CaSc₂O₄ (calcium scandate) [C2/m] was studied in DFT (r2SCAN), where its density ρ equals 3.82 g/cm^3, its energy above the convex hull of competing phases equals 71 meV/atom and its cohesive energy per atom equals 6.69 eV atom⁻¹. When CaSc2O4 (Pnma) is measured, the density is 3.89 g/cm³.

Ti₂FePd [Fm3̄m] was studied in DFT (r2SCAN), where its density ρ equals 7.25 g/cm^3, its energy above the convex hull of competing phases equals 86 meV/atom, its cohesive energy per atom equals 4.84 eV atom⁻¹ and its density of states at the Fermi level equals 1.21 per eV per atom.

SrMgTe2 [P-3m1] was studied in r2SCAN+rVV10, where its density ρ equals 4.87 g/cm^3, its energy above the convex hull of competing phases equals 67 meV/atom and its cohesive energy per atom equals 3.66 eV atom⁻¹.

MgAl₄V₃B₄O₁₆ [P2₁/m] was studied in r2SCAN+U, where its density ρ equals 3.87 g/cm^3 and its energy above the convex hull of competing phases equals 9 meV/atom.

Within r2SCAN+rVV10, ScInHfS₅ [R3m] is found to have a density ρ of 4.50 g/cm^3, an energy above the convex hull of competing phases of 52 meV/atom and a cohesive energy per atom of 5.17 eV atom⁻¹.

Within r2SCAN+rVV10, InC [P3̄m1] is found to have a density ρ of 4.52 g/cm^3, an energy above the convex hull of competing phases of 227 meV/atom, a cohesive energy per atom of 4.95 eV atom⁻¹ and a density of states at the Fermi level of 0.38 per eV per atom.

Within DFT (r2SCAN), AlMo₃O₆ [R3̄] is found to have a density ρ of 5.72 g/cm^3, an energy above the convex hull of competing phases of 64 meV/atom and a cohesive energy per atom of 5.94 eV atom⁻¹.

Within r2SCAN+rVV10, CuAlSn₂O₆ [C2/m] is found to have a density ρ of 6.21 g/cm^3, an energy above the convex hull of competing phases of 57 meV/atom and a cohesive energy per atom of 5.24 eV atom⁻¹.

Within r2SCAN+rVV10, Y₂ZrN₂S₂ [P2/m] is found to have a density ρ of 4.73 g/cm^3, an energy above the convex hull of competing phases of 29 meV/atom and a cohesive energy per atom of 6.51 eV atom⁻¹.

Within DFT (r2SCAN), Ti₄Fe₁₆AlSi₁₁ [I4/mmm] is found to have a density ρ of 6.85 g/cm^3, an energy above the convex hull of competing phases of -3 meV/atom, a cohesive energy per atom of 5.05 eV atom⁻¹ and a density of states at the Fermi level of 0.11 per eV per atom.

Within DFT (r2SCAN), SrPd₃Si₅ [R3m] is found to have a density ρ of 5.34 g/cm^3, a cohesive energy per atom of 4.63 eV atom⁻¹ and a density of states at the Fermi level of 0.319 per eV per atom.

Within DFT (r2SCAN), CoGa₅ [I4/mcm] is found to have a density ρ of 7.24 g/cm^3, a cohesive energy per atom of 3.26 eV atom⁻¹ and a density of states at the Fermi level of 0.275 per eV per atom.

Within r2SCAN+U, NaPr₂Cl₆ [P4₂/m] is found to have a density ρ of 3.85 g/cm^3.

Within DFT (r2SCAN), ScCo₂In [Fm3̄m] is found to have a density ρ of 7.48 g/cm^3, an energy above the convex hull of competing phases of 60 meV/atom, a cohesive energy per atom of 4.19 eV atom⁻¹ and a density of states at the Fermi level of 0.55 per eV per atom.

Within DFT (r2SCAN), Rb₂Na₂InTi₄SbTe₈ [Cm] is found to have a density ρ of 5.00 g/cm^3, an energy above the convex hull of competing phases of 62 meV/atom, a cohesive energy per atom of 3.40 eV atom⁻¹ and a density of states at the Fermi level of 0.15 per eV per atom.

Within DFT (r2SCAN), Ga₂NbO₅ [P2₁/m] is found to have a density ρ of 5.55 g/cm^3, an energy above the convex hull of competing phases of 256 meV/atom, a cohesive energy per atom of 5.40 eV atom⁻¹ and a density of states at the Fermi level of 0.04 per eV per atom.

Within r2SCAN+rVV10, FeIrAl [C2/m] is found to have a density ρ of 11.63 g/cm^3, a cohesive energy per atom of 5.98 eV atom⁻¹ and a density of states at the Fermi level of 0.26 per eV per atom.

Within DFT (r2SCAN), SrCu2Sn2Bi4 [P1] is found to have a density ρ of 7.93 g/cm^3, an energy above the convex hull of competing phases of 34 meV/atom, a cohesive energy per atom of 3.01 eV atom⁻¹ and a density of states at the Fermi level of 0.20 per eV per atom.

Within DFT (r2SCAN), Sr₃MoTe₅ [I4/mcm] is found to have a density ρ of 5.32 g/cm^3, an energy above the convex hull of competing phases of 312 meV/atom, a cohesive energy per atom of 3.64 eV atom⁻¹ and a density of states at the Fermi level of 0.11 per eV per atom.

Ba₂Ge₂Bi [Fmmm] was studied in DFT (r2SCAN), where its density ρ equals 5.83 g/cm^3, its energy above the convex hull of competing phases equals 96 meV/atom, its cohesive energy per atom equals 3.54 eV atom⁻¹ and its density of states at the Fermi level equals 0.31 per eV per atom.

MgSnO [P4/mmm] was studied in r2SCAN+rVV10, where its density ρ equals 5.70 g/cm^3, its energy above the convex hull of competing phases equals 54 meV/atom, its cohesive energy per atom equals 4.67 eV atom⁻¹ and its density of states at the Fermi level equals 0.17 per eV per atom.

Mg₂IrO₄ [P2/m] was studied in DFT (r2SCAN), where its density ρ equals 7.31 g/cm^3, its energy above the convex hull of competing phases equals 51 meV/atom, its cohesive energy per atom equals 5.18 eV atom⁻¹ and its density of states at the Fermi level equals 0.19 per eV per atom.

Within DFT (r2SCAN), Cu₄ZnO₃ [C2] is found to have a density ρ of 6.06 g/cm^3, an energy above the convex hull of competing phases of 124 meV/atom and a cohesive energy per atom of 3.87 eV atom⁻¹.

SnF₄ (tin tetrafluoride) [I4/mmm] was studied in r2SCAN+rVV10, where its density ρ equals 5.11 g/cm^3 and its cohesive energy per atom equals 4.08 eV atom⁻¹. Experiment gives SnF4 (I4/mmm) a density of 4.78 g/cm³ (292 K) and a cohesive energy of 3.69 eV per atom (heats of formation).